- tetragonal Al8 Ca1 Mn4 (110) surface (space group I4/mmm, No. 139), CaMn2-terminated, with 2 Al, 2 Al and 2 Mn beneath and, on the other side, terminated by 2 Al, with 2 Al and 2 Mn beneath: DFT (r2SCAN) average surface formation energy 1.49 J/m², directionally averaged mean tensile surface stress f 0.6 N/m